First-principles data

formula	space group	case	theory	γ_surf [J m-2]
KFeP	No. 129	(0 0 1)-oriented surface	r2SCAN+rVV10	0.17